Simulation summary

According to ωB97M-V/SMD//B3LYP-D4, the reaction in which H$_2$O$_2$ in water oxidizes the silicon–germanium bond of the SiGe model cluster Si(OH)F$_2$-GeH$_3$ (3 additional explicit water molecules, 1 M etchant, stepwise oxidation) (remark: this method missed its lab check; in ωB97M-V/SMD it lies below a neighboring minimum, so is no barrier from that side) has a G(TS1) − G(separated reactants) for Si–O bond formation with H transfer at 25 °C of 44.5 kJ/mol.
According to r²SCAN-D4/SMD//B3LYP-D4, the attack of aqueous OH⁻, accompanied by N(CH$_3$)$_4$⁺, that breaks the Ge–Ge bond of the Ge cluster model Ge(GeH$_3$)$_3$-GeH$_3$ (with 3 extra waters treated explicitly, 1 mol L⁻¹ preassembled etchant, direct pathway involving no adduct) (remark: this method missed its lab check; no saddle was found, so a constrained structure stands in for it) has a Gibbs energy at 25 °C of transition state 1 (Ge–O formation with Ge–Ge scission) with respect to the infinitely separated reactants of 105.3 kJ/mol.
According to r²SCAN-D4/SMD//B3LYP-D4, the wet-etch step in which H$_2$SO$_4$ in water breaks the Zr-O bond of the ZrO$_2$ cluster model Zr(OH)$_3$-OZr(OH)$_3$ (3 extra explicit H2O, [preassociated etchant] = 1 M, via initial coordination of the entering group to the metal) (remark: this method missed its lab check; includes the metal's uptake of water; the metal may hold too few waters; forms with a further bridge, which can be much lower, were left out) has a Gibbs free energy change at 25 °C from the separated reactants to transition state 1 (Zr-O bond-forming step) of -98.8 kJ/mol, a ΔG of the second intermediate vs. separated reactants (bond intact, new ligand other than H2O on the metal, 25 °C) of -143.9 kJ/mol and an IM3 free energy (ΔG) measured from the separate reactants at 25 °C with a new group other than water attached to the metal before bond cleavage of -116.6 kJ/mol.
According to ωB97M-V/SMD//B3LYP-D4, the reaction of the HF$_2$⁻ anion with Ti(OH)$_3$–OTi(OH)$_3$ (model compound for TiO$_2$) that cleaves the Ti–O linkage in water (3 additional explicit water molecules, 1 M etchant, pathway in which the metal first binds the incoming group) (remark: this method missed its lab check; includes the metal's uptake of water; the metal may hold too few waters; forms with a further bridge, which can be much lower, were left out) has a Gibbs free energy change at 25 °C from the separated reactants to transition state 1 (Ti-F bond-forming step) of 5.6 kJ/mol, a Gibbs energy at 25 °C of the second transition state, where the titanium–fluorine bond forms, referenced to infinitely separated reactants of -23.3 kJ/mol and a ΔG‡ for Ti-O bond cleavage via TS3 measured from the separated reactants at 25 °C of -22.7 kJ/mol.